Simulation summary

* RbAuSe in Cmcm, +4.5% equibiaxial strain in (001), other strain components zero: GW (G₀W₀@PBE) calculated band gap 2.97 eV
* Cu3In in Pm-3m: PET-MAD-S 1.6 (machine-learned potential) incompressibility 114 GPa
* GaInBN3 in P3m1: r2SCAN electron effective mass 0.19 mₑ
* Cs2CdSeSO6 in R3m: LAK electron effective mass 0.66 mₑ